transition-state theory on RPBE//r²SCAN+rVV10 predicts that the reaction O-H* + BCl3 → O-BCl2* + HCl (first ligand exchange) on a-SiO$_{2}$ surface, OH coverage 4.1 nm⁻² (surface cell area 1.45 nm²) (remark: r2SCAN+rVV10 missed its lab check on barriers; one patch of a glass that a learned potential made) has a log10 of the number of barrier crossings per second per free site from the gas at 1 Torr, 300 °C of -2.6 and a log10 of the number of barrier crossings per second per free site from the gas at 1 Torr, 400 °C of -2.1.

transition-state theory on r²SCAN+rVV10 predicts that the etch step F2(g) → F (on a further Ge and a further Si) + F (on a further Si), with the surface's Ge-Si parted (the first reaction of F2 near the Si-Ge back bond of (*Ge)SiF3; once the site has reacted with 2 F2; Ge in place of three of the site's Si neighbours) on F-terminated Si(100)-(2×1), one F per dimer atom (surface unit cell of 1.18 nm²) (remark: this method missed its lab check on barriers; a lower path may exist; another bond may react more easily; the saddle may be that of another motion) has a common logarithm of the reaction frequency per free site in s⁻¹ at 25 °C, gas supplied at 1 Torr of 3.0, a common logarithm of the reaction frequency per free site in s⁻¹ at 250 °C, gas supplied at 1 Torr of 3.0, a common logarithm of the reaction frequency per free site in s⁻¹ at 600 °C, gas supplied at 1 Torr of 3.2, a log10 k (k in s⁻¹) at 25 °C, starting from the adsorbed state of 10.0 and a log10 k (k in s⁻¹) at 250 °C, starting from the adsorbed state of 10.8.